First-principles data

compound & symmetry & system & method & remark & result \\
\hline
silicon carbide & P6₃mc & Mo_Si at the Si core of the vacancy-type Frank partial dislocation, 4H, 1/4[0001] Burgers vector, ⟨11-20⟩ line, (0001) fault, lowest core configuration found, one defect per 12.3 Å of dislocation line & r²SCAN & this method missed its lab check in Si & dislocation binding energy of the defect with charge 0, positive if attractive 1.42 eV; dislocation binding energy of the defect with charge +2, positive if attractive 1.57 eV; dislocation binding energy of the defect with charge +1, positive if attractive 1.51 eV \\
silicon & Fd3̄m & Al substituting for Si at an undissociated 60° dislocation, Burgers vector 1/2⟨110⟩, line along ⟨110⟩, glide plane (111), core structure: glide set, with a 5/7 ring and its core atoms paired along the line, one defect per 15.4 Å of line & dielectric-dependent r2SCAN hybrid on r2SCAN geometries & the same calculation in r2SCAN missed its lab check & dislocation binding energy of the defect with charge -1, positive if attractive 0.82 eV \\
gallium arsenide & F4̄3m & interstitial H at the As-core 90° Lomer dislocation, Burgers vector 1/2⟨110⟩, line along ⟨110⟩, glide plane (001), core structure: 5/7 ring, one defect per 16.0 Å of line & dielectric-dependent r2SCAN hybrid on r2SCAN geometries & the same calculation in r2SCAN missed its lab check in Si; may be much too strong, as the cell's other dislocations add to the shear; includes the potential of a charged line, which depends on the cell; the crystal between the cell's cores is strongly sheared & binding energy of the defect to the dislocation, positive for attraction, Fermi level 47% of the way from VBM to CBM, charge state -1 at the core vs +1 in the bulk 0.94 eV \\